crystal, symmetry, case, theory, remark, result
"HI adsorbed on (111)-oriented, Ni/Si-terminated NiSi after prior adsorption of 6.0 I atoms per nm²", -, A = 1.16 nm², rev-vdW-DF2, an adsorbed state may be short-lived, q_Bader(ads) -0.03 e; change in surface work function after adsorption 0.15 eV; highest harmonic wavenumber of the adsorbate 1996 cm-1
h-boron nitride, "P6_3/mmc, no. 194", "complex formed by a substitutional O impurity at the N site and a substitutional Al impurity at the B site, at the measured lattice, charge -1, atom: O with 2 B at 1.43 Å and 1 Al at 1.91 Å, part of the defect", DFT-r2SCAN, -, ground-state q_Bader(O) -1.68 e
zinc-blende CdTe, F-43m, "Ag on Cd's site next to Na on Cd's site, charge 0, Cs symmetry, further mode above the host's phonon bands: the highest of 2, largest on a Cd with 3 Te as neighbours", DFT-r2SCAN, -, vibrational frequency in the harmonic approximation 172 cm-1
clean RuO2(110), -, "reaction Ti(NMe2)4 → Ti(NMe2)3* + NMe2* (dissociative adsorption), surface supercell of 1.18 nm²", r2SCAN+rVV10, not checked against measurements; r2SCAN+rVV10's magnetism here may be an artefact, "energy of adsorption before reaction, with negative values for bound states -2.69 eV; reaction energy ΔE, separated reactants → product, at the most favorable site found -5.73 eV"
Ge diffusion in bulk hcp Ru, -, -, RPBE, the same calculation in r2SCAN missed its lab check, "ΔE_sub of Ge relative to the most stable Ge state there 0.00 eV; energy of substitutional Ge paired with an Ru-site vacancy, relative to the lowest-energy Ge state there 2.25 eV"
Bi adatom on Os(0001), -, -, transition-state theory on RPBE with r2SCAN+rVV10's prefactor, "the same calculation in r2SCAN+rVV10 missed its lab check on barriers; only a scale, as the barrier is under 3 kT", adatom hop rate per path along the easy diffusion direction at 250 °C 6e+10 s⁻¹; adatom hop rate per path along the easy diffusion direction at 400 °C 1.2e+11 s⁻¹
orthorhombic strontium bismuth tantalate, "Cmc2_1, no. 36", "substitutional In impurity at the Bi site, chemical potentials referenced to the elemental phases", DFT-HSE06, not checked against measurements, formation energy for EF in the middle of the band gap -0.17 eV; favored charge state for the Fermi level at the gap center 0.00 e; energy of formation for net charge 0 with the electron chemical potential at the VBM -0.17 eV
the reaction CH3CH2I* → CH2CH2I* + H* on Ir(111) precovered with 1.9 (EtCp) per nm², -, 1.61 nm² cell, r2SCAN+rVV10//rev-vdW-DF2, the same calculation in rev-vdW-DF2 missed its lab check on clean surfaces' barriers; further bonds break past the saddle, forward activation barrier from the adsorbed reactant 0.29 eV; reverse activation barrier from the separately adsorbed products 0.35 eV
"bare tetragonal SrTiO3(001), TiO2-ended", -, "ordered monolayer of the phosphonic acid C12H27O3P (R-PO(OH)2 → RPO3H* + H*, R = dodecyl, H* on a surface anion)", rev-vdW-DF2, "not checked against measurements; a small difference, which magnifies errors; at one density or more, a proton has passed between the heads, so the equation gives their average form", reaction energy per additional molecule as coverage goes from 3.30 to 4.95 nm⁻² (negative if favourable) -2.1 eV
"SiH2I2 on Cl-terminated Si0.5Ge0.5(100)-(2×1), with one Cl per dimer atom", -, "not dissociated, surface concentration 0.82E14 cm-2", rev-vdW-DF2//r2SCAN+rVV10, "not checked against measurements; one random arrangement of the alloy; at best metastable, as a reacted form is lower in r2SCAN+rVV10", Ead (negative values indicate attraction to the surface) -0.31 eV
amorphous In-Ga-Zn-O (In:Ga:Zn = 1:4:1), -, "In atom (bonded to 5 O; 3.82 Å from the defect) at an O vacancy (charge +2; the missing O was bonded to 3 Ga; nearest metals Ga at 1.7 Å, Ga at 2.3 Å, Ga at 2.3 Å, Ga at 3.4 Å and Ga at 3.6 Å)", HSE06 on r2SCAN geometries, "such values missed their lab check, which had only other elements; a learned potential made the glass", indium-115 quadrupolar coupling C_Q -368 MHz
monoclinic hafnia, "P2_1/c, no. 14", "complex formed by a substitutional La impurity at the Hf site and a substitutional C impurity at the O site, 3-fold Hf-coordinated O site, mean distance 2.08 Å, total magnetic moment 2 μB for q = +1 and 1 μB for q = 0, metastable configuration for q = 0", DFT-r2SCAN, it has rearranged away from the named sites; one charge is never the lowest (negative U); such values missed their lab check, "ΔE_rel at q = +1, initial geometry q = 0 1.16 eV; Huang–Rhys factor on the q = +1 potential energy surface, starting from the q = 0 structure 38; effective harmonic phonon energy of the q = +1 potential energy curve in the +1/0 configuration coordinate diagram 25 meV; ΔE_rel at q = 0, initial geometry q = +1 1.01 eV; Huang–Rhys factor on the q = 0 potential energy surface, starting from the q = +1 structure 32; effective harmonic phonon energy of the q = 0 potential energy curve in the +1/0 configuration coordinate diagram 26 meV"
perovskite BaTiO3 with 6 Pb for Ba in 8 formula units, -, "one quasi-random cell, stress-free, space group P4mm, pseudocubic axes a ≤ b ≤ c", DFT-PBEsol, "the same calculation in r2SCAN+rVV10 missed its lab check; the cell is polar, so this may be a frozen ferroelectric's response", ω_soft (E ∥ a) 68 cm-1; soft-mode frequency (E ∥ b) 68 cm-1; wavenumber of the soft transverse optical phonon polarised along c 148 cm-1; soft-mode share of the a-axis lattice permittivity 0.30; Δε_soft/ε_ion along b 0.30; fraction of the c-axis ionic permittivity due to the soft mode 0.51
cubic BAs, F-43m, Sr on B's site, DFT-r2SCAN, -, "no. of unpaired e⁻ (charge +1) 0.0; no. of unpaired e⁻ (charge 0) 1; no. of unpaired e⁻ (charge -1) 0.0; local magnetic moment on the Sr atom in charge state 0, within its PAW sphere 0.03 Bohr magnetons"
alpha-quartz silica, -, "complex formed by a substitutional C impurity at the Si site and a substitutional Al impurity at the Si site, minimum-energy configuration at every charge state", DD-r2SCAN, the supercell may bias an open shell's anisotropy; not checked against measurements, "lowest eigenvalue of the elastic dipole tensor in charge state 0 (positive for lattice expansion) -5.5 eV; middle principal value of the elastic dipole tensor Pij at q = 0 (positive = expands the crystal) -2.3 eV; elastic dipole tensor, max. principal value (q = 0, > 0 for expansion) 7.9 eV"
Ta (tantalum), "Im-3m, no. 229", Fe in solid solution, RPBE on r2SCAN geometries, the same calculation in r2SCAN missed its lab check, "activation energy for interstitial diffusion at equilibrium, referenced to the most stable site 2.70 eV"
Al3Zr (zirconium trialuminide), "I4/mmm, no. 139", "isolated 2 nm thick (101) slab, D0_23 structure, 41-layer slab, both surfaces Al-terminated, cut plane 0.49 Å above the next Al layer, T = 300 K, current along [1-1-1]", DFT-r2SCAN, not checked against measurements, "ballistic conductance divided by width (Gb/W) 5.76 G₀/nm; G_ballistic/A 0.223 ×10¹⁵ S/m²; ballistic conductance per unit area relative to bulk 0.714; conductivity ratio σ/σ_bulk assuming equal, constant relaxation times 0.302"
the aqueous cleavage of the Ge-Si bond of GeH(SiH3)(OH)-SiH3 (a cluster model of SiGe) by NH2O⁻, -, "3 further explicit waters, etchant at 1 mol/L, direct path with no adduct", ωB97M-V/SMD//B3LYP-D4, this method missed its lab check; ωB97M-V's barriers for Ge and SiGe are far above those from measured etch rates, gas-phase ΔEel part of the activation Gibbs energy at 25 °C -19.6 kJ mol⁻¹; continuum solvation correction ΔΔG_solv to the free-energy barrier at 25 °C 55.9 kJ mol⁻¹; zero-point energy contribution to the Gibbs free energy of activation at 25 °C -5.5 kJ mol⁻¹; thermal enthalpy component of the free energy barrier at 25 °C 1.5 kJ mol⁻¹; entropic contribution (−TΔS‡) to the Gibbs free energy of activation at 25 °C 49.7 kJ mol⁻¹
gaseous Ir(PF3), -, name: (trifluorophosphine)iridium, binary-encounter-Bethe (BEB) theory on G0W0 levels//ωB97X-D3(BJ), not checked against measurements, total electron-impact ionization cross section Q_ion(70 eV) 13.4 Å²; total electron-impact ionization cross section Q_ion(100 eV) 13.5 Å²; total electron-impact ionization cross section Q_ion(200 eV) 11.3 Å²; total electron-impact ionization cross section Q_ion(500 eV) 7.03 Å²; total electron-impact ionization cross section Q_ion(1000 eV) 4.37 Å²
hydrogenated amorphous silicon (a-Si:H) containing 10% hydrogen (H12Si108 supercell), -, "reaction Si-H + HBr → Si-Br + H2 of one molecule with one Si-H bond, one 1.5 Å Si–H bond chosen for a low-energy product, attacked Si bonded to 1 H and 3 Si, leaving H bonded to 1 Si", rev-vdW-DF2 on r2SCAN+rVV10 geometries, the same calculation in r2SCAN+rVV10 missed its lab check on reaction energies; a learned potential made the glass; some cells of the glass have a lower form, "reaction energy ΔE (from the isolated molecule and bare glass, byproduct released as gas, negative if favorable) -1.04 eV"
H3O⁺-assisted hydrolysis of Al(OH)2(H2O)–NH2 (a cluster mimicking AlN) at the Al–N bond in water, -, "explicit solvation by 3 extra waters, 1 molar etchant, hydrolytic mechanism", DLPNO-CCSD(T)/CBS//B3LYP-D4 plus ωB97M-V/SMD solvation, "this method missed its lab check; the metal has fewer neighbors than in many solids, so may react far more easily than its film; the metal may hold too few waters; ωB97M-V's barriers on metals are below measured ones", Gibbs free energy barrier at 25 °C (largest rise from the reactants or any preceding minimum) 40.5 kJ mol⁻¹; log10 of the per-bond transition state theory rate in s⁻¹ at 25 °C in 1 M etchant 5.7
zinc-blende gallium arsenide, "F-43m, no. 216", "substitutional Os impurity at the Ga site, minimum-energy configuration at every charge state", DFT-HSE06, -, "formation energy change ΔE_form of the defect in charge state 0 for a -1.5% hydrostatic change in cell volume -19 meV; formation energy change ΔE_form of the defect in charge state 0 for a +1.5% hydrostatic change in cell volume 19 meV; formation energy shift for q = 0 under -2% in-plane biaxial strain on (001), energetically preferred orientation -114 meV; formation energy shift for q = 0 under +2% in-plane biaxial strain on (001), energetically preferred orientation -38 meV; ΔE_form (-1% strain, uniaxial stress ∥ [110], q = 0, most stable orientation) -22 meV; ΔE_form (+1% strain, uniaxial stress ∥ [110], q = 0, most stable orientation) -39 meV"
vacuum-separated ZrO2 (101) slab containing 8 cation planes and constructed from the non-centrosymmetric orthorhombic structure (space group Pca2_1), -, "c-axis polarization, 3 NH3 added to each side of the slab, in-plane cell area 37 Å²", r2SCAN+rVV10, not checked against measurements; it may have no barrier to the lower form; sensitive to the arrangement of H; only metastable, vacuum level of the positively polarized surface relative to the negatively polarized surface -1.19 eV
"aqueous cleavage of the Si-Si bond of SiH-Si at a corner of a ten-atom cage cut from silicon and capped with H, as on a (111) face (a cluster model of silicon) by F⁻ with NH4⁺", -, "direct reaction with 1 M pre-associated etchant without forming an adduct, 3 extra explicit solvent waters", ωB97M-V/SMD//B3LYP-D4, "this method missed its lab check; no saddle was found, so a constrained structure stands in for it", electronic energy of the first transition state relative to the separated reactants (Si-F forms and Si-Si breaks) 54.3 kJ/mol
second reaction intermediate of Si-Ge bond breaking in the wet etching of SiGe by aqueous OH⁻ (cluster model Si(GeH3)(OH)2-GeH3), -, "6 further explicit waters, etchant at 1 mol/L, associative path; at this point: with the bond broken and a new group on the center", B3LYP-D4/C-PCM, -, Si–Ge distance to the leaving group 4.254 Å
amorphous Si3N4 with 4.3 NH2 and 4.3 NH per nm², -, "etch step (*N)Si(OH)3 + H2O(g) → *NH + Si(OH)4(g) (H2O breaking the last Si-N back bond, with a neighbouring group of the surface as the proton's relay; once the site has reacted with 2 H2O), at the Si that starts bonded to O at 1.62, O at 1.64, O at 1.64 and N at 1.75 Å, whose 1.75 Å bond breaks, 1.16 nm² cell", HSE06-D3(BJ)//r2SCAN+rVV10, "not checked against measurements; its edge-sharing tetrahedra may be unusually reactive; one patch of a glass that a learned potential made; one site of one small amorphous model; the surface is metastable, as it has a lower form", energy of the separated products relative to the separated reactants 0.16 eV; reaction energy before product desorption (relative to isolated reactants) -0.86 eV; E_des of the gaseous product 1.01 eV
amorphous In-Ga-Zn oxide (In:Ga:Zn = 2:1:3), -, "O atom (bonded to 2 In and 2 Zn at 1.97 to 2.19 Å), defect-free, quenched sample 7", r2SCAN with semicore states, such values missed their lab check; a learned potential made the glass, ¹⁷O quadrupole coupling constant (C_Q) -2.63 MHz
Gd-doped antipolar orthorhombic Pbca Hf0.5Zr0.5O2 with 12.5% Gd on the cation sites and 3.12% charge-compensating O vacancies on the O sites, -, "on a (111) polar-phase template at +2% epitaxial strain, in its own energetically favored orientation, one Hf14Zr14Gd4O62 quasirandom configuration", DFT-PBEsol, not checked against measurements, shortest lattice parameter of the pseudocubic cell 5.112 Å; intermediate pseudocubic lattice parameter 5.166 Å; largest of the three pseudocubic cell lengths 5.273 Å
"gallium zinc oxide (amorphous, 5 Ga per 1 Zn)", -, "O atom (bonded to 3 Ga and 1 Zn; to 3 Ga without the defect; 3.63 Å from the defect) at an O vacancy (charge +2; the missing O was bonded to 3 Ga; nearest metals Ga at 1.8 Å, Ga at 1.9 Å, Ga at 2.6 Å, Ga at 3.2 Å and Ga at 3.3 Å)", DFT-r2SCAN, "not checked against measurements; a learned potential made the glass; includes a lasting rearrangement of the glass; without the cell's charged background, about 0.2 eV higher per unit of positive charge; with the core hole its sign may differ", initial-state chemical shift of the O 1s binding energy from its mean in the defect-free film -0.21 eV; initial-state ΔBE(O 1s) vs. the same atom without the defect -0.30 eV
Y2Si2O7 glass, -, "reaction Si-O + HF → Si-F + H-O of one molecule with one Si-O bond, for one 1.64 Å Si–O bond chosen for a low-energy transition state, attacked Si bonded to 4 O, leaving O bonded to 1 Si and 2 Y at 106° and 147° to that bond", PBE0-D3(BJ) on r2SCAN+rVV10 geometries, a learned potential made the glass, calculated Γ-point band gap of the cell before the molecule is introduced 6.63 eV
amorphous In-Ga-Zn oxide (In:Ga:Zn = 2:1:2), -, "In atom (bonded to 5 O; 2.47 Å from the defect) at an O vacancy (charge +2; the missing O was bonded to 2 In, 1 Ga and 1 Zn; nearest metals Ga at 1.6 Å, Zn at 1.9 Å, In at 2.5 Å, In at 2.7 Å and In at 3.3 Å)", HSE06 on r2SCAN geometries, "such values missed their lab check, which had only other elements; a learned potential made the glass; includes a lasting rearrangement of the glass", indium-115 quadrupolar coupling C_Q 144 MHz
InGaZnO4 (IGZO), -, "recoil event initiated on the oxygen sublattice, layered, Ga/Zn ordered, cell edges b < a < c, bound to 1 Ga and 3 In, 182 atoms in the cell, 0 K, PKA direction some 3° off [-100] (28° from the nearest bond direction), aimed 1.1 Å wide of the In atom 2.0 Å ahead, one 22.6 eV recoil trajectory", r2SCAN molecular dynamics, "may be off, as a trajectory didn't conserve energy well", recoil atom displacement after 2.73 fs 0.45 Å; recoil atom displacement after 4.09 fs 0.66 Å; recoil atom displacement after 5.49 fs 0.86 Å; recoil atom displacement after 8.55 fs 1.20 Å; recoil atom displacement after 12.28 fs 1.50 Å; recoil atom displacement after 18.81 fs 2.03 Å